formula; symmetry; case; theory; remark; CBM effective mass [m₀]
cubic Sr2HfPbO6; Fm-3m, cubic; in the Sr2TiPbO6 lattice; r2SCAN; doubtful; 0.37
monoclinic ordered Sc0.75In0.25N; C2/m, monoclinic; -1.5% uniaxial strain parallel to [001]; PBE; -; 0.42